Calculated properties

CdZnBe3S5 (P1) by r2SCAN+rVV10 => theoretical density 3.56 g cm⁻³, ΔE vs. competing phases 32 meV per atom, crystal binding energy relative to isolated atoms 4.07 eV atom⁻¹
Li3Mg22TiGe13 (R3), (0001) surface by DFT (r2SCAN) (remark: on the Mg12Ti side of (0001), N next to Ti, H to Ge and Ti) => r2SCAN NH3* dissociation barrier 0.92 eV, TS energy for NH3 bond scission calculated with the r2SCAN meta-GGA -0.64 eV
orthorhombic Cs2Pd3Se4 (No. 69), vacancy on the Se sublattice by the study of a defect (r2SCAN, against HSE06's band edges) => defect formation energy at mid-gap under the most favorable growth conditions 1.07 eV
Y3InO6 (R-3), interstitial Ru by the study of a defect (r2SCAN, against HSE06's band edges) => defect formation energy at mid-gap under the most favorable growth conditions 3.22 eV, Ru_i formation energy (EF at midgap, elemental Ru reference) 3.22 eV
orthorhombic LaCu3S3 (No. 62), vacancy on the Cu sublattice by a hydrogen-like model (on r2SCAN's band mass) (remark: a hydrogen-like estimate) => acceptor ionization energy ΔEA from the valence band edge 0.01 eV, depth of the deepest CTL from the closest band edge 0.01 eV
rhombohedral Ca8Sn2Te9 (No. 166) by DFT (r2SCAN) => formation energy -1.57 eV atom⁻¹
tetragonal In12Ga4BiP15 (No. 115) by G0W0 with spin-orbit coupling => computed band gap 1.06 eV
monoclinic ordered Hf1.5ZrTi0.5C2N (No. 11) by DFT-PBEsol => bulk modulus B 254 GPa
triclinic MgWO4 (No. 2) by DFT (r2SCAN) => magnetic moment per atom 0.00 Bohr magnetons per atom
LaPt4Hg (Cmmm), (010) surface by DFT (r2SCAN) => vacuum work function 3.53 eV
orthorhombic NbSi (No. 63) by DFT (r2SCAN) => modulus of rigidity (G) 107 GPa, tensile modulus 272 GPa
cubic Pd13Te3 (No. 227), (110) facet by DFT (r2SCAN) (remark: on the Pd4Te side of (110), next to Pd) => r2SCAN CH4* dissociation barrier 0.79 eV, kinetic barrier to dissociative adsorption of CH4 gas with the r2SCAN meta-GGA 0.59 eV, DFT-r2SCAN energy of side-by-side CH4 dissociation products 0.09 eV, TS energy for CH4 bond scission calculated with the r2SCAN meta-GGA 0.59 eV